First-principles data

HSE06 on r2SCAN geometries run on an extra Cu atom in organosilicate glass (SiCOH) with one methyl group to three Si, Fermi level at mid-gap (remark: not checked against measurements; the glass is a bond-switching model) finished: most stable charge state = 1 e
r2SCAN meta-GGA run on Σ11 (332)[1-10] symmetric tilt grain boundary in diamond-cubic Ge (remark: not checked against measurements; may depend on the cell's size) finished: work of separation to the crystal's plain, relaxed faces = 2.13 J/m²